At the transition-state theory on optB88-vdW//r2SCAN+rVV10 level, the reaction MoOF4 → MoOF3* + F* (opening one of the surface's Si-O bonds) on SiOCH, modeled as methylated amorphous SiO2 with 2.8 Si-CH3 and 1.4 OH per nm² (1.45 nm² cell, gas at 10 Pa) (remark: r2SCAN+rVV10 missed its lab check on sticking probabilities; a higher saddle may lie on the way; one patch of a glass that a learned potential made; the slab may have a lower form; with estimated vibrations) shows a log10(k/s⁻¹) from the adsorbed state at 250 °C of 2.5.
At the transition-state theory on ωB97M-V//r2SCAN+rVV10 level, the reaction N-H* + HfCl4 → N-HfCl3* + HCl at a full inhibitor layer of methanesulfonic acid (bound by MeSO3H + NH2* → CH3SO3* + NH3; 3.4 per nm²) on amorphous Si3N4 with 4.3 NH2 and 4.3 NH per nm² (1.16 nm² cell, gas at 10 Pa) (remark: not checked against measurements; its edge-sharing tetrahedra may be unusually reactive; one patch of a glass that a learned potential made; the slab has a lower form; with estimated vibrations) shows a log10(k/s⁻¹) from the adsorbed state at 250 °C of -8.0.